Within DFT (r2SCAN), a neutral Ge-on-Si antisite (site 4 of 4) in SnSi7Ge8 (P-42m) (32-atom cell) is found to have an average displacement of first-nearest-neighbor atoms away from the defect site of 0.038 Å and a maximum host-atom displacement of 0.038 Å.